DFT results

interstitial O near the a-Al<sub>2</sub>O<sub>3</sub>/a-SiO<sub>2</sub> interface, d = 0.1 Å from interface 2 into a-SiO<sub>2</sub>, first shell: 1 Al / 1 O (charge +1), 3 Al (charge -2); HSE06 (remark: one site in one model; shallow levels aren't counted); most stable defect charge state with the Fermi energy at the amorphous Al<sub>2</sub>O<sub>3</sub> valence-band edge: 1 e; stable charge state at the CBM of amorphous Al<sub>2</sub>O<sub>3</sub>: -2 e